Compound & System & Functional & Remark & Mean electronic dielectric constant \\
\hline
charge-compensated Fe-doped tetragonal ZrO$_{2}$ (P42/nmc) with Fe on 18.8% of cation sites and vacancies on 4.69% of O sites & σ = 0, single SQS configuration, Zr$_{26}$Fe$_{6}$O$_{61}$ & r²SCAN+rVV10 & not checked against measurements; the tetragonal cell is distorted, and is tetragonal only on average & 5.30 \\
Ti-doped t-Hf$_{0.5}$Zr$_{0.5}$O$_{2}$ (P42/nmc, 6.25% Ti on cation sites) & σ = 0, single SQS configuration, Hf$_{15}$Zr$_{15}$Ti$_{2}$O$_{64}$ & PBEsol & not checked against measurements; the cell is held, and may deform if free & 5.44 \\
Pca2₁ Hf$_{0.5}$Zr$_{0.5}$O$_{2}$ with Sc on 6.25% and Ta on 6.25% of the cation sites & σ = 0, single SQS configuration, Hf$_{14}$Zr$_{14}$Sc$_{2}$Ta$_{2}$O$_{64}$ & r²SCAN+rVV10 & not checked against measurements & 4.94 \\
Y-Ta co-doped m-HfO$_{2}$ (P21/c), 12.5 cat% Y and 12.5 cat% Ta & σ = 0, single SQS configuration, Hf$_{24}$Y$_{4}$Ta$_{4}$O$_{64}$ & HSE06 & not checked against measurements & 4.30 \\